First-principles data

Compound  Space group  System  Method  Calculated bandgap [eV]
C$_{10}$H$_{24}$P$_2$O$_4$  C2/m, monoclinic  -1% uniaxial strain along [001]  RS-DDH  6.83